BLYP+D3 gives ordered Na₀.₂₅Li₀.₇₅N₃ (C2/m) an average electron effective mass of 1.27 m₀.

r2SCAN gives CdPb₄S₂Te₃ (Cm) an average electron effective mass of 0.26 m₀.

PBEsol predicts that AcHO₂ (P2₁) has an average electron effective mass of 0.37 m₀.

PBEsol predicts that CsLiCu2Br4 (I222) has an average electron effective mass of 0.54 m₀.

PBEsol gives Be₃HgS₂Te₂ (Cmm2) an average electron effective mass of 0.15 m₀.

rSCAN predicts that In₃O₁₄ScSi₄ (R3̄m) has an average electron effective mass of 0.36 m₀.

r2SCAN predicts that K5RbBr6 (Cm) has an average electron effective mass of 0.39 m₀.

HSE06 gives AlCl₆Co (C2) (remark: doubtful) an average electron effective mass of 3.78 m₀.

r2SCAN predicts that Al₇AsGaSb₇ (Pmm2) has an average electron effective mass of 0.12 m₀.

r2SCAN+D3(BJ) predicts that Cl₂PtS₂ (C2/m) (remark: doubtful) has an average electron effective mass of 1.00 m₀.

r2SCAN+rVV10 predicts that Ge₂HfO₈Sn (Cmmm) has an average electron effective mass of 0.30 m₀.

r2SCAN predicts that LaSeO (Cmce) has an average electron effective mass of 0.49 m₀.